Calculations on cubic GeNiSi (F-43m) with optB88-vdW yield a DOS near E_F (about ±0.2 eV) of 0.354 states/eV per atom, an avg. Fermi velocity v_F of 7.759 10⁵ m/s, a G_H of 33.62 GPa, a VRH Young's modulus of 91.90 GPa, a single-crystal elastic constant C11 of 152.6 GPa and a single-crystal elastic constant C12 of 95.85 GPa.
Calculations on cubic AgCr4NiSe8 (F-43m) with PET-OMat-S (machine-learned potential) yield a volume of 20.7 Å3/atom.
With r²SCAN, we obtain for rhombohedral Mg2Pb3S5 (R-3m) (-1% uniaxial strain along [1-100]) an average strain perpendicular to the loading direction of 0.302 %.
Calculations on monoclinic Ba5S2Se4Sr (C2/m) with BEEF-vdW yield a calculated band-gap energy of 2.21 eV.